First-principles data

When the reaction Mo((CH3)3CN)2(N(CH3)2)2* → Mo((CH3)3CN)(N(CH3)2)2* + (CH3)3CN* on Mo(110) precovered with 4.6 H per nm² (1.75 nm² cell) is calculated with rev-vdW-DF2 (remark: this method missed its lab check on clean surfaces' barriers), the activation energy from the adsorbed reactant is 0.51 eV, the E$_{TS}$ − E(gas-phase reactant) is -4.09 eV and the E$_{TS}$(covered) − E$_{TS}$(clean), both relative to the gas phase is 0.13 eV. When the surface reaction SiCl$_3$N(CH$_3$)$_2$_ads → N(CH$_3$)$_2$_ads + SiCl$_3$_ads on C54 TiSi$_2$(111), Si termination is calculated with optB88-vdW//rev-vdW-DF2 (remark: the same calculation in rev-vdW-DF2 missed its lab check; only an estimate, as no saddle converged), the activation energy from the adsorbed reactant is 1.30 eV and the E$_{TS}$ − E(gas-phase reactant) is 0.51 eV. We ran r2SCAN+rVV10//rev-vdW-DF2 on the reaction HCOOH* → COOH* + H* on Rh(111) (remark: the same calculation in rev-vdW-DF2 missed its lab check; the saddle is mainly another motion than the bond's breaking; the slab's lower magnetic state isn't used) and found that its activation energy from the adsorbed reactant is 0.41 eV and its E$_{TS}$ − E(gas-phase reactant) is -0.53 eV. When the elementary step RuH$_2$(PF$_3$)* + * → RuH$_2$* + PF$_3$* on Ru(0001) is calculated with r2SCAN+rVV10//rev-vdW-DF2 (remark: the same calculation in rev-vdW-DF2 missed its lab check; an earlier saddle may be higher), the activation energy from the adsorbed reactant is 0.08 eV.